Computed values

hydroxylated α-cristobalite SiO2(101) (single silanols, 4.9 OH/nm²), reaction O-SiHCl2* + H2O2 → O-SiHCl(OOH)* + HCl (co-reactant's ligand exchange; following O-H* + SiHCl3 → O-SiHCl2* + HCl; the grafted Si is bonded to one O of the surface), 1.63 nm² supercell by HSE06-D3(BJ)//r2SCAN+rVV10 → computed thin-slab band gap including surface states before the reaction 7.79 eV, E_HOMO (slab, vs. vacuum, before reaction) -9.00 eV, lowest unoccupied energy level of the starting slab with respect to vacuum -1.21 eV, computed E_gap (thin slab, incl. surface states, TS) 5.86 eV, computed thin-slab band gap including surface states after the reaction and removal of any gaseous product 7.18 eV, highest occupied orbital energy E_HOMO of the reacted slab (vacuum level at zero, any gaseous product desorbed) -8.54 eV